First-principles data

an interstitial O2 molecule in amorphous In-Zn oxide (In:Zn = 5:1), at a site beside a void where it rests at charge 0 as a triplet O2 molecule, with O bonded to no metal, and O bonded to no metal
functional: HSE06
remark: a learned potential made the glass; not checked against measurements, and a related check on crystals missed; one site in one model
transition level (0/-2) below Ec: 0.05 eV
acceptor level (0/-1) below Ec: 0.11 eV
double acceptor level (-1/-2) below Ec: 0.00 eV

bare monoclinic HfO2(-111), reaction MoO2Cl2 → MoO2Cl* + Cl* (dissociative adsorption), 1.31 nm² cell
functional: RPBE//r²SCAN+rVV10
remark: not checked against measurements
ΔE_ads before reaction (negative if bound): -0.75 eV
E_rxn (product vs. separated reactants): -0.85 eV
E(product, best site found) − E(separated reactants): -0.84 eV

AlN (F-43m), Mn_Al at the (111) intrinsic stacking fault, charge -1
functional: r2SCAN
manganese Bader net charge at the nearest site to the fault plane: 1.29 e
shortest interatomic distance from Mn at the site adjacent to the fault plane (closest site): 2.041 Å
Bader charge of Mn far from the fault: 1.27 e
nearest-neighbor distance of Mn far from the fault: 2.042 Å

one Na adatom on free-standing monolayer 1H-MoS2 with a 21.8° pentagon/heptagon tilt grain boundary (Mo-Mo bonded)
functional: HSE06+rVV10 on r²SCAN+rVV10 geometries
remark: not checked against measurements
penetration barrier through the sheet from the landing site: 4.59 eV